formula; symmetry; system; method; remark; result
alpha-quartz silicon(IV) oxide; P3221, no. 154; F–H defect pair (F_i–H_i), charge -1, spin 1/2, about C1 symmetry, nucleus: O with 2 Si at 1.60 to 1.62 Å, 2.57 Å from the atom with the most spin, the higher in isotropic coupling's size of 2 such; PBEsol on HSE06 geometries; this charge is never the stable one; "Fermi contact hyperfine coupling a_iso of ¹⁷O -5.83 MHz; ¹⁷O anisotropic hfi parameter (A∥ − a)/2 -2.61 MHz; eQV_zz/h at the ¹⁷O nucleus -4.97 MHz; Voronoi spin population of the atom 0.015 electrons"
baddeleyite-type hafnium dioxide; -; C–F defect pair (C_O–F_O), charge 0, spin 1/2, on the O site with 4 Hf at a mean 2.20 Å and the O site with 3 Hf at a mean 2.08 Å, about C1 symmetry, nucleus: O with 4 Hf at 2.13 to 2.27 Å, 2.75 Å from the atom with the most spin; DFT-HSE06; this charge is never the stable one; "Fermi contact hyperfine coupling a_iso of ¹⁷O -12.9 MHz; ¹⁷O anisotropic hfi parameter (A∥ − a)/2 -5.63 MHz; Voronoi spin population of the atom 0.036 electrons; net s-electron spin within the atom's projector augmented-wave sphere 0.002 electrons; p-orbital spin population in the atom's PAW sphere 0.026 electrons"
alpha-aluminium oxide; R-3c, no. 167; vacancy–vacancy defect pair (V_O–V_O), charge +1, spin 1/2, about Ci symmetry, nucleus: O with 4 Al at 1.86 to 1.99 Å, 1.94 Å from the atom with the most spin, mean of 2 alike; DD-PBE0 on HSE06 geometries; -; "Fermi contact hyperfine coupling a_iso of ¹⁷O -12.7 MHz; ¹⁷O anisotropic hfi parameter (A∥ − a)/2 -3.19 MHz; eQV_zz/h at the ¹⁷O nucleus 1.92 MHz; Voronoi spin population of the atom 0.025 electrons"